According to PET-OMat-S (machine-learned potential), TiCoNiSi6 in No. 156 (remark: without LO-TO splitting) has a highest zone-center phonon of 394 cm-1.

At the PBE level, B2 NiAl in Pm-3m (+1% uniaxial strain along [111]) (remark: without LO-TO splitting) shows a highest zone-center phonon of 292 cm-1.

At the PBE+D3(BJ) level, ordered AlSe0.5S0.5 in No. 187 (remark: without LO-TO splitting) shows a highest zone-center phonon of 484 cm-1.

According to PBEsol, NiAs-type NiTe in P63/mmc (remark: without LO-TO splitting) has a highest zone-center phonon of 214 cm-1.

According to PBEsol, ordered Si0.5Sn0.5 in No. 51 ((100) biaxial strain, ε = -2.4%) (remark: without LO-TO splitting) has a highest zone-center phonon of 407 cm-1.

At the PET-OMAD-S (machine-learned potential) level, Li2PdBr4 in No. 123 (remark: without LO-TO splitting) shows a highest zone-center phonon of 278 cm-1.

At the SevenNet-0+D3(BJ) (machine-learned potential) level, Bi3AsO7 in No. 2 (remark: without LO-TO splitting) shows a highest zone-center phonon of 658 cm-1.

At the PET-OMat-S (machine-learned potential) level, SrCoPO2 in No. 123 (remark: without LO-TO splitting) shows a highest zone-center phonon of 402 cm-1.

According to r2SCAN, WSiGe in No. 153 (+1.5% [0001] uniaxial strain, lateral dimensions fixed) (remark: without LO-TO splitting) has a highest zone-center phonon of 342 cm-1.

According to PBEsol, InCl in No. 63 (+2.4% [010] uniaxial strain, lateral dimensions fixed) (remark: without LO-TO splitting) has a highest zone-center phonon of 126 cm-1.

At the r2SCAN level, GaAl2As3 in No. 156 ((0001) biaxial strain, ε = -1.2%) (remark: without LO-TO splitting) shows a highest zone-center phonon of 383 cm-1.

According to PET-OMat-S (machine-learned potential), Sn2CGe in No. 160 (remark: without LO-TO splitting) has a highest zone-center phonon of 498 cm-1.

According to CHGNet 0.3.0 (machine-learned potential), SrBaHf2O6 in No. 123 ((110) biaxial strain, ε = -0.8%) (remark: without LO-TO splitting) has a highest zone-center phonon of 702 cm-1.

At the PBEsol level, ZnIn2S4 in I-4 (remark: without LO-TO splitting) shows a highest zone-center phonon of 328 cm-1.

According to SevenNet-l3i5 (machine-learned potential), Ca2TiZrO6 in P4/mcc (remark: without LO-TO splitting) has a highest zone-center phonon of 871 cm-1.

According to MACE-MPA-0 (machine-learned potential), ordered MgS0.5Se0.5 in No. 123 (+1.5% [110] uniaxial strain, lateral dimensions fixed) (remark: without LO-TO splitting) has a highest zone-center phonon of 253 cm-1.